{"compound": "5-layer stack of WSe2 in AbA BcB CaC BcB CbC stacking", "system": "sites lettered from the bottom, anions in capitals", "method": "rev-vdW-DF2", "remark": "not checked against measurements", "lattice constant (fixed at the monolayer value) [Å]": 3.299, "interlayer binding energy per van der Waals gap [meV/Å^2]": 22.64, "potential step ΔV (upper minus lower vacuum) [mV]": -53.4, "out-of-plane polarization P_2D (positive upward) [pC/m]": -0.473}